Calculated properties

RbAu3Se2 [P-3m1], +3.6% biaxial strain in the (0001) plane by DFT (PBE) -> hole effective mass mh* harmonically averaged over directions 0.452 m₀
YInN2 [P4/nmm] by DFT (PBE) -> hole effective mass mh* harmonically averaged over directions 0.728 m₀, Hill shear modulus 98.32 GPa, Hill-averaged Young's modulus 243.2 GPa, elastic stiffness constant C11 279.1 GPa, elastic stiffness constant C12 57.14 GPa